DFT results

La2YIn3Te6 (space group C2/m)
functional: optB88-vdW
hole mass (harmonic mean over directions): 0.222 m_e

Mn-Fe-Ni-Ga compound MnFeNi4Ga2 (space group P4/mmm), +1% axial strain in the [001] direction
functional: PBEsol+DMFT
largest lasting moment of a d shell in the paramagnet: 3.501 μB
largest instantaneous moment of a d shell: 3.660 μB

CsHS (space group P2_1/m), fixed CsHSe cell
functional: PBEsol
hole mass (harmonic mean over directions): 1.232 m_e

NiAg4Al5 (space group P3m1), -3% biaxial strain in the (0001) plane, other dimensions held
functional: PET-OMat-S (machine-learned potential)
energy relative to the unstrained cell: 19.78 meV/atom
mean in-plane stress, positive in tension: -7.214 GPa

Ta7Ni (space group I4/mmm), at 1.5 GPa
functional: PET-MAD-S 1.6 (machine-learned potential)
volume: 16.9 Å³ per atom

Sn3GeO8 (space group Immm)
functional: MN15-L
calculated band gap: 2.37 eV

Co-Pd-Fe compound Co6PdFe (space group Pmm2)
functional: PET-OMat-S (machine-learned potential)
bulk modulus: 157 GPa

C4H16B5NO11 (space group P1)
functional: HSE06+D3
calculated band gap: 7.22 eV

Pt3Co3Ni4 (space group P3m1)
functional: MACE-MPA-0 (machine-learned potential)
bulk modulus: 217 GPa

C14H24Ge2 (space group C2/m)
functional: r2SCAN
remark: doubtful: it includes the strain energy of another functional's geometry
formation energy: -0.09 eV per atom

HfZrIr2Co2In2 (space group P-4m2), -2.4% biaxial strain in the (001) plane
functional: r2SCAN
remark: doubtful
energy relative to the unstrained cell: 12.99 meV/atom

CdAsP (space group C2), at 1 GPa
functional: SCAN+rVV10
volume: 20.6 Å³ per atom

calcium chromium phosphide (Ca2CrP3) (space group P-1)
functional: AM05
density of states within about 0.4 eV of the Fermi level: 0.443 states/eV per atom

K5HBr4 (space group R-3m)
functional: PBEsol
remark: without LO-TO splitting
highest zone-center phonon frequency: 607 cm⁻¹

Sr5N2SeS (space group Cm)
functional: RS-DDH
calculated band gap: 1.77 eV

Zr2CoRuSi2 (space group C2/m)
functional: r2SCAN
density of states within about 0.2 eV of the Fermi level: 0.496 states/eV per atom
shear modulus (Hill average): 106.9 GPa
Young's modulus (Hill average): 270.1 GPa
Poisson's ratio (Hill average): 0.264
longitudinal speed of sound in a polycrystal: 6.814 km/s
transverse speed of sound in a polycrystal: 3.862 km/s

Co-Cu-Al compound CoCu3Al3 (space group R3m)
functional: PET-OMat-S (machine-learned potential)
shear modulus (Hill average): 46.35 GPa
Young's modulus (Hill average): 123.2 GPa
elastic constant C11: 183.8 GPa
elastic constant C12: 97.59 GPa
elastic constant C13: 66.52 GPa
elastic constant C33: 256.0 GPa

BaCdPCl (space group R3m)
functional: TM
hole mass (harmonic mean over directions): 0.371 m_e

barium iron platinum oxide (BaFePtO6) (space group P-31c)
functional: r2SCAN
density: 6.218 g/cm³
mean distance to the nearest neighbour: 1.954 Å
lattice constant a: 5.111 Å
lattice constant c: 11.43 Å
mean distance from the Fe site to its 6 nearest neighbours: 1.851 Å

chromium nickel fluoride (CrNiF6) (space group R-3), -3% (0001) biaxial strain
functional: PBEsol
calculated band gap: 0.00 eV

lanthanum tungsten carbide (La2W2C3) (space group C2/m)
functional: r2SCAN
density: 9.789 g/cm³
mean distance to the nearest neighbour: 2.217 Å
lattice constant a: 12.56 Å
lattice constant b: 3.439 Å
lattice constant c: 6.020 Å
β of the conventional cell: 117.2 °

cadmium cobalt aluminum oxide (CdCoAl4O8) (space group F-43m)
functional: HLE17
calculated band gap: 2.76 eV

tantalum tin telluride (Ta2Sn3Te10) (space group P-3m1), +2% (0001) biaxial strain
functional: HSE06+D3(BJ)
density of states within about 0.4 eV of the Fermi level: 0.341 states/eV per atom

rock-salt CsH (space group Fm-3m)
functional: r²SCAN+rVV10
shear modulus (Hill average): 6.85 GPa
Young's modulus (Hill average): 16.94 GPa
elastic constant C11: 28.77 GPa
elastic constant C12: 1.69 GPa
elastic constant C44: 4.18 GPa

Mg-Ga-Pb compound Mg4GaPb (space group Imma)
functional: r2SCAN
density: 4.247 g/cm³
mean distance to the nearest neighbour: 2.804 Å
lattice constant a: 9.394 Å
lattice constant b: 13.24 Å
lattice constant c: 9.409 Å

ordered Mg0.125Zn0.875O (space group Cm), +1.6% biaxial strain in (100), no Poisson relaxation
functional: HSE06@PBE
calculated band gap: 2.75 eV

Ta-Fe-Rh compound TaFeRh6 (space group P4/mmm)
functional: SevenNet-l3i5 (machine-learned potential)
bulk modulus: 231 GPa

SrLaZn2Si2 (space group P-3m1)
functional: r2SCAN
density of states within about 0.2 eV of the Fermi level: 0.370 states/eV per atom

Pb2H6Zn (space group P2_1/c)
functional: r²SCAN-L
remark: doubtful: it includes the strain energy of another functional's geometry
formation energy: 0.29 eV per atom

La2Zr2O7 pyrochlore, -1.2% (111) biaxial strain
functional: r2SCAN
energy relative to the unstrained cell: 4.293 meV/atom
mean in-plane stress, positive in tension: -4.064 GPa

Cu-Co compound Cu3Co (space group Immm)
functional: N12
density of states within about 0.2 eV of the Fermi level: 0.922 states/eV per atom
mean Fermi velocity: 2.690 10⁵ m/s
spin polarisation near the Fermi level: -62.30 %
largest spin moment on one atom: 1.247 μB

Ba2Cu2MnO2Se2 (space group I4/mmm)
functional: HSE06
density of states within about 0.2 eV of the Fermi level: 0.026 states/eV per atom
spin polarisation near the Fermi level: 9.17 %
largest spin moment on one atom: 4.195 μB